With r2SCAN meta-GGA, we obtain for interstitial oxygen in an m-HfO2(001) stack contacted on both sides by TaN(001) electrodes (separation of 2.0 Å from the electrode's top atomic plane facing interface 2, areal concentration 7.5×10¹³ cm⁻²) (remark: one site in one model) a length of the O atom's shortest bond, to Hf of 1.97 Å.